Simulation summary

A F-on-N substitution in La3ZnN (R-3c) (on 1 of 6 sublattice sites) was studied in DFT-PBEsol, where its density of states within about 0.4 eV of the Fermi level equals 0.751 states/eV per atom. α-Zn3P2 (P4_2/nmc) was studied in PET-MAD-S 1.6 (machine-learned potential), where its formation energy equals -0.29 eV per atom. As measured, it has a formation enthalpy of -38 kcal/mol (298 K). The neutral H interstitial in Sr3Ca2Al5Sn (P-6m2) (vs. pure elements, 33 atoms/cell) was studied in DFT-HSE06 (remark: doubtful: it includes the strain energy of another functional's geometry), where its formation energy equals -0.20 eV. Mg2Sc6O (Fm-3m) was studied in DFT-PBEsol, where its volume equals 20.3 Å³ per atom. A Sn-on-Al substitution in Zr2V3Al (R-3m) (on 1 of 4 sublattice sites) was studied in AM05, where its density of states within about 0.4 eV of the Fermi level equals 1.535 states/eV per atom. Within DFT-PBEsol, the neutral H interstitial in NiCu6Zn (P4/mmm) (vs. pure elements, 32 atoms/cell) is found to have a formation energy of 0.15 eV. A Zn-on-Ni substitution (next to 2 Si and 6 V) in V2CoNi2Si4 (P3m1) (on 1 of 8 sublattice sites) was studied in DFT-r2SCAN (remark: doubtful), where its density of states within about 0.4 eV of the Fermi level equals 0.513 states/eV per atom, its spin polarisation near the Fermi level equals 0.50 %, its net spin moment of the cell equals 5.054 μB and its largest spin moment on one atom equals 1.680 μB. Within DFT-PBEsol, Si7C4Ge3 (P1) is found to have a density of states within about 0.4 eV of the Fermi level of 0.150 states/eV per atom. Within r²SCAN+D3(BJ), the (110) surface of ScRuIn (I4mm) (7.1 Å film) is found to have a work function of 4.17 eV. A Re-on-Cu substitution (site 2 of 2) in Cu3SbSe4 (I-42m) (on 1 of 12 sublattice sites) was studied in DFT-HSE06, where its density of states within about 0.4 eV of the Fermi level equals 0.223 states/eV per atom. Within DFT-r2SCAN, the CaZn2GaAl (100) surface (Imm2) (d_slab = 6.1 Å) is found to have a work function of 3.77 eV. Zr2Sn3Se10 (C2/m) was studied in LDA (VWN), where its hole mass (harmonic mean over directions) equals 0.338 m_e.